Computed values

| Formula | Space group | Theory | Pb s character of the valence band edge [%] |
|---|---|---|---|
| Pb(AsF6)F2 | C2/m | r2SCAN+rVV10 | 32 |
| PbHfF6 | Fm-3m, #225 | r2SCAN | 38 |